Calculated properties

| Crystal | Symmetry | Case | Method | Remark | Adsorption energy of N by RPBE [eV] |
|---|---|---|---|---|---|
| rhombohedral Fe3Co3Si2 | R3m, rhombohedral | (11-20) surface | RPBE | - | -0.51 |
| trigonal Ti3NbIn2N2 | P3m1, trigonal | (0001) surface | RPBE | - | -2.38 |
| orthorhombic Pr2Rh5B4 | Fmmm, orthorhombic | (010) surface | RPBE | - | -1.17 |
| CuAu-ordered InAlAs2 | - | (112) surface | RPBE | - | 1.50 |
| hexagonal Ca2Ni12Si7 | P-6, hexagonal | - | RPBE | - | -0.46 |
| cubic TiNbRe2 | Fm-3m, cubic | (110) surface | RPBE | - | -1.91 |
| trigonal CaHf2P3 | P-3m1, trigonal | (10-12) surface | RPBE | - | 0.51 |
| hexagonal LaPt6Ga4 | P-6m2, hexagonal | (20-21) surface | RPBE | - | 0.81 |
| tetragonal ThAsS | P4/nmm, tetragonal | (001) surface | RPBE | - | 1.06 |
| orthorhombic ReAl2 | Fddd, orthorhombic | (001) surface | RPBE | - | -0.64 |
| monoclinic Mg17Al11Pb | Cm, monoclinic | (110) surface | RPBE | - | -0.66 |
| Sr3Zn | P4/mmm | (001) surface | RPBE | - | -0.58 |
| Dy3Co3Zn | Cmcm | (021) surface | RPBE | - | -1.30 |
| monoclinic K2Mo3Se18 | P2_1, monoclinic | (100) surface | RPBE | relaxed again to an a axis 7% longer than its try's | 2.32 |
| GdCo2Ni2B | Cmm2 | (001) surface | RPBE | - | -0.52 |
| monoclinic Mg17Al11Sn | Cm, monoclinic | (110) surface | RPBE | - | -0.66 |
| CoSnAs | P21/c | (100) surface | RPBE | - | 1.40 |
| Ca3Zn2Ga3 | Cmcm | (010) surface | RPBE | - | -0.45 |
| tetragonal Zr2P3S | P4mm, tetragonal | (001) surface | RPBE | - | 0.72 |
| rock-salt lanthanum phosphide | Fm-3m, cubic | (100) surface | RPBE | - | 0.91 |
| cubic Pr3InO | Pm-3m, cubic | (100) surface | RPBE | - | -1.47 |
| L10 FeNi | - | (101) surface | RPBE | - | -0.17 |
| orthorhombic ErMnGe | Pnma, orthorhombic | (101) surface | RPBE | - | -1.67 |
| TiTaC2 | R-3m | (10-14) surface | RPBE | - | 0.47 |